1. zinc-blende AlAs (F-43m, no. 216), vacant As site adjacent to a Be-on-Al substitution ($\mathrm{Va_{As}}$–$\mathrm{Be_{Al}}$), charge -1, Cs symmetry: PBEsol at r2SCAN's lattice average Be–As bond length (3 bonds of the defect Be, 64-site supercell, single k-point) 2.215 Å